compound & case & method & remark & result \\
\hline
bare TiN(100) & dicarbonyl(cyclopentadienyl)(ethyl)ruthenium adsorbed on a full inhibitor layer of aniline (bound by aniline → C6H6N* + ½ H2; 4.5 per nm²), 1.78 nm² cell & r2SCAN+rVV10 & not checked against measurements & energy change on adsorption of the intact molecule (negative if bound) -0.50 eV \\
amorphous SiO$_2$ surface with an OH density of 4.1 nm⁻² & reaction Si(OH)(OtBu)3 → C12H27O4Si* + H* (by O-H scission; Si(OH)(OtBu)3 = tris(tert-butoxy)(hydroxy)silane) at a full inhibitor layer of (dimethylamino)trimethylsilane (bound by SiMe3(NMe2) + H* → SiC3H9* + C2H7N; 2.8 per nm²), less one molecule per cell,, simulation cell cross-section 1.45 nm² & r2SCAN+rVV10 & one patch of a glass that a learned potential made; the slab has a lower form & shorter reacting H-O distance at the transition state 1.18 Å; longer active H-O distance in the transition state 1.21 Å; shorter reacting O-Si distance at the transition state 1.84 Å; longer active O-Si distance in the transition state 1.86 Å \\
bare (110) face of tungsten & bis(acetylacetonato)dioxomolybdenum adsorbed on a full inhibitor layer of bis(dimethylamino)dimethylsilane (bound by SiMe2(NMe2)2 → SiC4H12N* + C2H6N*; 1.3 per nm²), less one molecule per cell,, simulation cell cross-section 1.48 nm² & transition-state theory on rev-vdW-DF2//r2SCAN+rVV10 & not checked against measurements; with estimated vibrations & E$_a$(molecular desorption, 250 °C) in the Arrhenius rate law 5.42 eV; log10 k$_{des}$ (k$_{des}$ in s⁻¹) for desorption of the intact molecule at 150 °C -41.7; log10 k$_{des}$ (k$_{des}$ in s⁻¹) for desorption of the intact molecule at 250 °C -29.4; log10 k$_{des}$ (k$_{des}$ in s⁻¹) for desorption of the intact molecule at 350 °C -21.0 \\
aminated m-HfO$_2$(001) slab carrying bridge-bonded NH$_2$ (3.8 nm⁻²) and bridge-bonded OH (3.8 nm⁻²) & HfCl4 adsorbed on a full inhibitor layer of aniline (bound by aniline + NH2* → C6H6N* + NH3; 3.8 per nm²), less one molecule per cell,, at a gas pressure of 10 Pa, in a 1.06 nm² simulation cell & transition-state theory on r2SCAN+rVV10 & not checked against measurements; the slab has a lower form; with estimated vibrations & log10 θ$_{mol}$,eq (fractional, non-reactive) at 250 °C 0.0 \\
bare (0001) face of ruthenium & reaction C8H17S* + H2 → OctSH + H* at a full inhibitor layer of 1-octanethiol (bound by OctSH → C8H17S* + ½ H2; 5.7 per nm²), simulation cell cross-section 1.57 nm² & RPBE//r2SCAN+rVV10 & r2SCAN+rVV10 missed its lab check on layers' densities and losses & adsorbed-product state energy with respect to the isolated reactants 0.92 eV; ΔE$_{rxn}$ (separated reactants → separated products) -0.23 eV; energy of desorption of the volatile product -1.15 eV \\
bare Cu(111) & reaction SiH2(NEt2)2 → C8H21N2Si* + H* (by C-H scission; SiH2(NEt2)2 = bis(diethylamino)silane) at a full inhibitor layer of butanethiol (bound by BuSH → C4H9S* + ½ H2; 6.1 per nm²), 1.48 nm² cell, gas at 10 Pa & transition-state theory on optB88-vdW//r2SCAN+rVV10 & not checked against measurements; a surface atom is drawn up, over an unknown barrier; from a constrained structure, not a true saddle; the final products' energy is unknown; with estimated vibrations & lg(r$_{net}$ / s⁻¹) per site, competing pathways excluded, T = 150 °C -31.8; lg(r$_{net}$ / s⁻¹) per site, competing pathways excluded, T = 250 °C -26.2; lg(r$_{net}$ / s⁻¹) per site, competing pathways excluded, T = 350 °C -22.4 \\